Simulation summary

| Formula | Symmetry | Functional | Reflectance at 450 nm [%] | Reflectance at 550 nm [%] | Reflectance at 633 nm [%] | Reflectance at 650 nm [%] |
|---|---|---|---|---|---|---|
| In8Sn2Bi | C2/m | r²SCAN | 84 | 84 | 85 | 85 |